First-principles data

A Ge atom (bonded to 1 O at 1.77 Å and 3 Ge at 2.42 to 2.46 Å; 1.6 Å into the Ge from the interface) in a stack of (001)Ge/GeO2 structure (model no. 2) was studied in HSE06 ΔSCF (remark: atoms' shifts narrowly missed their lab check; one small model of the interface), where its germanium 2p binding energy minus its average over the interior of the Ge layer equals 0.58 eV. An Y_Ge center in diamond-cubic Ge (Fd-3m, cubic) (at the measured lattice, charge -1, atom: Ge with 3 Ge at 2.44 to 2.46 Å and 1 Y at 2.81 Å, 2.8 Å from the defect) was studied in HSE06 ΔSCF on r²SCAN geometries (remark: such values missed their lab check; one k-point can split like atoms by about 0.3 eV), where its Ge 2p core-level shift relative to the perfect crystal equals -0.77 eV.